Calculated properties

Task: estimate the r2SCAN+U+V result for Cl3 K1 Ni1 (Pm-3m) (element: Ni).
Answer: average U value from linear response theory with r²SCAN 5.86 eV and r2SCAN linear-response inter-site V averaged over the ligands 0.37 eV

Task: estimate the r2SCAN+U+V result for Br3 Mn1 Rb1 (P63/mmc) (element: Mn).
Answer: average U value from linear response theory with r²SCAN 3.63 eV and r2SCAN linear-response inter-site V averaged over the ligands -0.26 eV